Calculated properties

TaW in Cmmm by DFT-r2SCAN -> first (lowest) plasmon energy 21.73 eV
SrAuIn in P-6m2 by DFT-r2SCAN -> first (lowest) plasmon energy 2.18 eV, spectral width of the transmission window above the plasmon 0.00 eV
antiperovskite SrPt3P by DFT-r2SCAN -> first (lowest) plasmon energy 13.03 eV, energy width ΔE of the hyperbolic window 0.00 eV
monoclinic Sc2Hf2N3 in C2/m by DFT-r2SCAN -> first (lowest) plasmon energy 15.84 eV
BaPb3 in R-3m by DFT-r2SCAN -> first (lowest) plasmon energy 9.87 eV, energy width ΔE of the hyperbolic window 0.00 eV